GGA-PBEsol gives Bi substituting for S in InS (space group Pnnm) (1 in 16) (remark: doubtful: it relaxed to a cell whose proportions differ from the given one's by over 8%) a substitution energy of 2.47 eV.